| Compound | Space group | Case | Method | Remark | Result |
|---|---|---|---|---|---|
| VPt3S4Se4 | - | free-standing 2D crystal | HISS | doubtful | ionization energy 6.5 eV |
| Ta2Mo3 | #123 | - | LDA | doubtful: it includes the strain energy of another functional's geometry | formation energy -0.2 eV per atom |
| ordered Mg0.5Zn0.5S | #33 | neutral S vacancy (V_S) (site 2 of 2), 32-atom cell, from the pure elements | HSE06 | - | formation energy 4.3 eV |
| Ba2Ag2Sn | #15 | - | PET-MAD-S 1.6 (machine-learned potential) | - | volume 31 Å³ per atom |
| Zr6AlAs2 | - | film with its surfaces parallel to the (10-10) planes, about 13 Å thick (on the ordered crystal's own axes), with Sc for the outermost Zr | HISS | - | work function 3.0 eV |
| germanium dioxide | - | film with its surfaces parallel to the (001) planes, about 10 Å thick | HSE06 | - | calculated smallest direct gap 3.800 eV |
| CaMg4Au2 | #136 | - | PET-MAD-S 1.6 (machine-learned potential) | - | formation energy -0.5 eV per atom |
| Ni2AgIn2 | #156 | (11-20) surface plane, 8.6 Å film | r2SCAN | - | mean distance to the nearest neighbour 2.568 Å; distance between the film's outermost nuclei 6.878 Å; shortest distance between two atoms 2.506 Å |
| TaMo | P4/nmm | (100) surface, 6.4 Å film | vdW-DF3-opt1 | doubtful: it includes the strain energy of another functional's geometry | surface energy 3.6 J/m² |
| NbWSe4 | #51 | - | r²SCAN+rVV10 | - | formation energy -0.8 eV per atom |
| CuHg2GaTe4 | I-42m | Ni substituting for Cu, 1 in 4 | rev-vdW-DF2 | - | net spin moment of the cell 1.045 μB; largest spin moment on one atom 0.585 μB |
| La5Ga2 | #72 | (110) surface plane, 14.0 Å film | r2SCAN | - | work function 2.9 eV |